First-principles data

A two-dimensional structure of LiCrBr4 in No. 10 (thickness 1 layer) was studied in HISS, where its valence band maximum below the vacuum level equals 7.8 eV.